Se substituting for Te in ordered MoS1.5Te0.5 (P3m1) (1 in 4) was studied in r2SCAN+D3(BJ), where its substitutional energy equals -1.02 eV.